r²SCAN gives a neutral Al vacancy defect in aluminum nitride (AlN) a change of the net moment by a vacancy of 3 μB. r²SCAN gives a neutral Cu vacancy defect in stannite SnHgCu₂Se₄ (#121) a change of the net moment by a vacancy of 0.00 μB. r²SCAN+rVV10 gives a neutral Te vacancy defect in CdMg₂Te₃ (#9) a change of the net moment by a vacancy of 0.00 μB. r²SCAN+rVV10 gives a neutral Se vacancy defect in Pb₂Cs₂Se₃ (#199) a change of the net moment by a vacancy of 0.00 μB. r²SCAN gives a neutral O vacancy defect in V₂Mg₂SrO₈ (#110) a change of the net moment by a vacancy of 0.00 μB. r²SCAN gives a neutral Cu vacancy defect in AlCu₃S₄ (#121) a change of the net moment by a vacancy of 0.00 μB. r²SCAN predicts that a neutral C vacancy defect in Al₃Hf₃C₅ (#194) has a change of the net moment by a vacancy of 0.00 μB. r²SCAN+rVV10 gives a neutral Tl vacancy defect in In₅TlSe₇ (#11) a change of the net moment by a vacancy of 0.00 μB. r²SCAN gives a neutral Te vacancy defect in Cd₂SiTe₄ (#82) a change of the net moment by a vacancy of 0.00 μB. r²SCAN gives a neutral Zn vacancy defect in Zn₂PdMg (#139) a change of the net moment by a vacancy of 0.00 μB. r²SCAN gives a neutral Cu vacancy defect in GaCd₂CuTe₄ (#31) a change of the net moment by a vacancy of 0.00 μB.